Simulation summary

| crystal | method | result |
|---|---|---|
| CH$_{2}$CCH$_{2}$ surface species on a NiAl(100) slab with aluminum termination | rev-vdW-DF2 | adsorption zero-point energy difference, adsorbed minus free state 0.05 eV; adsorbate net charge from Bader charge analysis -1.58 e; change in work function due to adsorption of one adsorbate per 1.0 nm² -0.17 eV; ω$_{max}$ of the adsorbate (harmonic) 3002 1/cm |
| AlH$_{2}$F at Al-terminated ZrAl$_{3}$(110) (D0₂₃ phase) | rev-vdW-DF2 | adsorption zero-point energy difference, adsorbed minus free state 0.04 eV; adsorbate net charge from Bader charge analysis -1.08 e; change in work function due to adsorption of one adsorbate per 1.47 nm² 0.28 eV; ω$_{max}$ of the adsorbate (harmonic) 1838 1/cm |